DFT results

When ordered Mg0.5Hg0.25Zn0.25Sb (P2_1) (temperature: 300) is calculated with derived from AMSET without the carriers' screening of phonons (r2SCAN's bands fitted to HSE06's, with spin-orbit coupling), and from the phonons' Boltzmann equation (r2SCAN), the ZT_max (n-type, T = 600 K, κph scaled from 300 K) is 2.09.

When antimony(III) telluride (Pnma) (temperature: 600, bands: hse06, carriers: electrons, doping: 19) is calculated with strained cells' stresses (r2SCAN+rVV10), the P-wave modulus M as provided to AMSET is 36 GPa.